DFT results

MgRh2Zn2 (space group P4/mbm) was studied in PET-OMat-S (machine-learned potential) (remark: without LO-TO splitting), where its maximum zone-center phonon frequency (no LO-TO splitting) equals 276 cm⁻¹.

Within HSE06, a neutral Ru vacancy defect (site 1 of 2) in orthorhombic Ca2Ru2O7 (space group Imma, No. 74) (44-atom cell) is found to have an electronic density of states near the Fermi level (within about 0.4 eV) of 0.058 states/eV per atom, a spin polarisation of the electronic states near the Fermi level of 94.91 %, a total spin magnetic moment of the cell of 8 Bohr magnetons and a largest local magnetic moment (spin contribution) of 1.865 Bohr magnetons.